* triclinic GeN₄O₂SiTi₂ (space group P1), (001) plane strained biaxially by +0.5%: DFT (PBEsol) computed smallest direct gap 2.550 eV